DFT (r2SCAN) run on amorphous In-Ga oxide (In:Ga = 1:2), O atom (bonded to 2 Ga; 3.37 Å from the defect) at an O vacancy (charge 0; the missing O was bonded to 3 Ga; nearest metals Ga at 1.5 Å, Ga at 1.5 Å, Ga at 2.4 Å, Ga at 3.0 Å and Ga at 3.0 Å) (remark: such values missed their lab check; a learned potential made the glass) finished: ¹⁷O quadrupolar coupling constant C_Q = -6.72 MHz, ηQ = 0.48
LAK on r2SCAN geometries run on amorphous oxide of In and Zn in the atomic ratio 5:1, O atom (bonded to 4 In; 3.66 Å from the defect) at interstitial H (charge -1; as H on metal; nearest metals Zn at 1.8 Å, In at 2.0 Å, In at 3.3 Å, In at 3.3 Å and In at 3.4 Å) (remark: such values missed their lab check; a learned potential made the glass; usually not the lowest form at this charge) finished: ¹⁷O quadrupolar coupling constant C_Q = 2.26 MHz